First-principles data

Within PBEsol on rescaled r²SCAN geometries (VASP), one Sb atom replacing one Si atom at the (3,1)-type single Shockley SF on (0001) in SiC in #186 (4H polytype, Zhdanov stacking sequence running towards the silicon face, in the +1 charge state) (remark: not checked against measurements; uncertain by about 0.005 eV from the potential step across the fault) is found to have a segregation energy (on the site nearest the fault plane, negative if bound, from the bulk's hexagonal site, from the side of the polar fault on which the guest's energy is lower) of 0.054 eV and a segregation energy (on the lowest site near the fault, negative if bound, from the bulk's hexagonal site, from the side of the polar fault on which the guest's energy is lower) of 0.025 eV.